Simulation summary

NbCo$_{2}$Ga [I4/mmm, no. 139] was studied in PBEsol, where its electronic density of states near the Fermi level (within about 0.4 eV) equals 0.502 states/eV per atom, its electron spin polarization in an energy window around E$_{F}$ equals 12.45 %, its maximum zone-centre phonon frequency ω$_{max}$ of the modelled cell equals 252.7 1/cm and its highest spin magnetic moment among all atomic sites equals 1.012 μ_B.

Nb3CN2 [Amm2] was studied in optPBE-vdW, where its electronic density of states near the Fermi level (within about 0.4 eV) equals 0.293 states/eV per atom.

Within r2SCAN, Sr$_{3}$Ga$_{2}$Se$_{6}$ [I4/mmm, no. 139] is found to have an electronic density of states near the Fermi level (within about 0.4 eV) of 0.192 states/eV per atom.

Within GFN1-xTB (tight binding), HfPt$_{4}$Se$_{9}$Te [P3m1, no. 156] (+2.4% biaxial strain in the (0001) plane, other dimensions held) (remark: doubtful: it relaxed to a cell whose proportions differ from the given one's by over 8%) is found to have an electronic density of states near the Fermi level (within about 0.4 eV) of 0.614 states/eV per atom, a ΔE vs. the undeformed cell of 11.37 meV/atom and a ⟨σ$_{∥}$⟩ (tension positive) of 3.653 GPa.

Within PBEsol+U, paramontroseite vanadium dioxide (+2.4% biaxial strain in the (010) plane, other dimensions held) is found to have an electronic density of states near the Fermi level (within about 0.4 eV) of 0.112 states/eV per atom, an electron spin polarization in an energy window around E$_{F}$ of 99.97 % and a highest spin magnetic moment among all atomic sites of 1.089 μ_B.

ZrVB$_{4}$ [P6/mmm, no. 191] (1 + 1 superlattice) was studied in PBEsol+SOC, where its electronic density of states near the Fermi level (within about 0.4 eV) equals 0.331 states/eV per atom.

Co2PtNiAlSi [I212121] was studied in HISS, where its electronic density of states near the Fermi level (within about 0.4 eV) equals 0.446 states/eV per atom and its ΔE$_{mix}$ vs. P$\bar{4}$m2 Co$_{2}$PtNiSi$_{2}$ and P$\bar{4}$m2 Co$_{2}$PtNiAl$_{2}$ equals 212.5 meV/atom.

Re$_{3}$C [P$\bar{6}$m2, no. 187] was studied in r2SCAN, where its electronic density of states near the Fermi level (within about 0.4 eV) equals 0.393 states/eV per atom and its maximum zone-centre phonon frequency ω$_{max}$ of the modelled cell equals 679.4 1/cm.

Within rev-vdW-DF2, LaCr$_{2}$Ge$_{2}$C [P4/mmm, no. 123] is found to have an electronic density of states near the Fermi level (within about 0.4 eV) of 0.700 states/eV per atom, an electron spin polarization in an energy window around E$_{F}$ of 4.49 % and a highest spin magnetic moment among all atomic sites of 1.382 μ_B.

NbNi2 [Cmcm] was studied in LDA, where its electronic density of states near the Fermi level (within about 0.4 eV) equals 0.676 states/eV per atom.

Within WC, ScZrNiZn [P4mm, no. 99] is found to have an electronic density of states near the Fermi level (within about 0.4 eV) of 0.890 states/eV per atom.

Within r2SCAN, PtPd$_{3}$Mn$_{4}$ [I4/mmm, no. 139] (-2.4% uniaxial strain along [100]) is found to have an electronic density of states near the Fermi level (within about 0.4 eV) of 0.343 states/eV per atom, a maximum zone-centre phonon frequency ω$_{max}$ of the modelled cell of 236.9 1/cm, a highest spin magnetic moment among all atomic sites of 4.188 μ_B, a ΔE vs. the undeformed cell of 3.784 meV/atom and a uniaxial stress (+ tensile, − compressive) of -3.249 GPa.